PBEsol gives ordered Al0.75Ga0.25N (space group Pm-3m, #221) (under 3 GPa pressure) a cell length a of 4.079 Å, a ρ_calc of 5.056 g/cc, a ⟨dNN⟩ of 2.040 Å, a shortest N–X distance (X in the first shell) of 2.040 Å, a longest center-to-vertex distance in the N coordination polyhedron of 2.040 Å and a volumetric change of -1.139 %.
PBEsol predicts that CaF2-type CoSi2 (+1% (001) biaxial strain) has a lowest zone-centre optic mode frequency (negative when imaginary) of 327.5 cm^-1.
r2SCAN predicts that LiInTe2 (space group R3m) has a CBM effective mass of 0.11 m_0.
PBEsol predicts that K2TaNbO6 (space group C2, #5) has an E_f of -2.6 eV/atom.
PBE predicts that MnCoNi6 (space group P4/mmm) (-3% uniaxial strain along [001]) has an average strain perpendicular to the loading direction of 1.170 %.
MACE-MPA-0 (machine-learned potential) predicts that SnSi2O6 (space group C222, #21) has a mean atomic volume of 16 Å^3/atom.
r2SCAN predicts that Cd7S4Se3 (space group R3m) has a cell length a of 4.235 Å, a unit-cell edge length c of 72.72 Å, a ρ_calc of 5.081 g/cc and a ⟨dNN⟩ of 2.575 Å.
PBEsol gives Mg5ZnO6 (space group C2/m, #12) a cell length a of 15.50 Å, a b lattice parameter of 2.987 Å, a unit-cell edge length c of 5.168 Å, a ρ_calc of 4.165 g/cc, a ⟨dNN⟩ of 2.101 Å and a lattice parameter β (conventional cell) of 109.5 deg.
PBEsol gives Sn3SiO8 (space group P2) (+3% uniaxial strain along [100], other dimensions held) a computed band gap of 1.3 eV.
AM05 predicts that SrB6 (space group Pm-3m) (-2.4% uniaxial strain along [110]) has a mean atomic volume of 10 Å^3/atom.
PBEsol predicts that Bi2FeAlO6 (space group C2/m, #12) (under 4 GPa pressure) (remark: doubtful) has a maximum local spin moment of 2.192 μB.
SCAN predicts that ScTaO4 (space group Cmmm, #65) has a computed band gap of 2.9 eV.
PBE predicts that Li2MoF6 (space group P4_2/mnm, #136) has a net magnetic moment μ of 0.2 μB/atom.
MACE-MPA-0 (machine-learned potential) gives HfN (space group P6_3/mmc, #194) (uniaxially strained by +2.4% along [0001]) (remark: without LO-TO splitting) a top zone-centre optical mode of 538 cm^-1.
PBEsol predicts that a 2D sheet of ordered W0.5Mo0.5S2 (cell parameters taken from WMoSe4) has an ionization potential (IP) of 5.6 eV.
LDA gives ZrWSn2S8 (space group C2/m, #12) (+2.25% [010]/[001] shear strain) a computed band gap of 0.0 eV.
PW91 gives SrCaTi2O6 (space group Fm-3m, #225) a mean atomic volume of 12 Å^3/atom.
PET-MAD-S 1.6 (machine-learned potential) predicts that TiSi2C3 (space group P6_3mc, #186) has a mean atomic volume of 11 Å^3/atom.
r2SCAN predicts that L12 PdCu3 has a lowest zone-centre optic mode frequency (negative when imaginary) of 147.1 cm^-1.
SevenNet-0 (machine-learned potential) predicts that MgFeGe (space group P-62m) has a Voigt–Reuss–Hill shear modulus of 33.96 GPa, a Hill Young's modulus EH of 90.02 GPa, a single-crystal elastic constant C11 of 123.9 GPa, a single-crystal elastic constant C12 of 52.36 GPa, a single-crystal elastic constant C13 of 74.95 GPa and a single-crystal elastic constant C33 of 125.4 GPa.
PBE predicts that ZrTi3O8 (space group Cm) has a cell length a of 10.70 Å, a b lattice parameter of 3.871 Å, a unit-cell edge length c of 7.722 Å, a ρ_calc of 4.033 g/cc, a ⟨dNN⟩ of 1.938 Å and a lattice parameter β (conventional cell) of 110.9 deg.
HSE06 predicts that a 2D sheet of ordered Zr0.25Ti0.75S2 has an ionization potential (IP) of 6.4 eV.
PBEsol predicts that zinc blende InSb (space group F-43m, #216) has a bulk modulus of 44 GPa. In the lab, it shows a bulk modulus of 47.4 GPa (zincblende).
LDA predicts that ordered AgCl0.5Br0.5 (space group R-3m, #166) has a Voigt–Reuss–Hill shear modulus of 10.62 GPa, a Hill Young's modulus EH of 30.25 GPa, a single-crystal elastic constant C11 of 81.01 GPa, a single-crystal elastic constant C12 of 57.52 GPa and a single-crystal elastic constant C13 of 61.54 GPa.